{"formula": "benzotriazole adsorbed on bare Mo(110)", "case": "coverage 0.89 per nm², intact", "xc": "vdW-DF2", "shortest bond from adsorbate N to surface Mo [Å]": 2.24}